First-principles data

| crystal | symmetry | functional | remark | result |
|---|---|---|---|---|
| Al2InNb | I4/mmm, #139 | DFT (PBEsol) | - | ρ_calc 6.27 g/cm^3; formation energy ΔEcp relative to the most competing phases 108 meV/atom; density of states at the Fermi level 0.12 per eV per atom |
| Bi7GaNi3O24Si | P2/c, #13 | r2SCAN+U | the magnetic order is undecided | largest atomic magnetic moment 1.68 Bohr magnetons; μ0M 0.00 T; abs((N_↑ − N_↓)/(N_↑ + N_↓)) at EF 0.00 %; energy advantage of parallel spin alignment over the best alternative arrangement -5 meV per magnetic atom |
| Ca5Lu2O8 | Immm | DFT (r2SCAN) | - | volume per atom 14.3 Å³ per atom |
| ordered W0.5Mo0.5O3(010) slab | Pc, #7 | DFT (r2SCAN) | - | ionisation energy 8.48 eV |
| Mo2NaO5 | P-1, #2 | DFT (r2SCAN) | - | volume per atom 11.9 Å³ per atom |
| CdHgPd4Y(171) slab | Cmmm, #65 | DFT (LDA) | - | surface energy per unit area 1.39 J/m² |
| orthorhombic palladium disulfide | Pbca, #61 | DFT (r2SCAN) | - | calculated direct gap Eg^dir 1.20 eV |
| ordered Ge0.2Si0.8C | P63mc, #186 | r2SCAN+rVV10 | - | bulk elastic modulus 223 GPa |
| Co10Si11W18 | C2/m, #12 | a learned potential, on a structure that the potential relaxed and DFT didn't | - | volume of the MLFF-optimized structure without DFT optimization 12.83 Å³ per atom; formation energy from a machine-learning potential on its own relaxed structure without DFT relaxation -0.239 eV atom⁻¹; energy relative to competing phases from a machine-learning potential, on a geometry optimized with the potential but not with DFT 69 meV/atom |
| ordered Hg0.5Cd0.5HfO3 | R3, #146 | hybrid DFT (HSE06) | - | formation energy from the elements -2.38 eV atom⁻¹ |
| IrMgNbZn | F-43m, #216 | DFT (r2SCAN) | - | bulk elastic modulus 172 GPa |
| Au3Pb4Th3 | I-43d, #220 | DFT (r2SCAN) | - | shear modulus μ 38 GPa; E-modulus 99 GPa |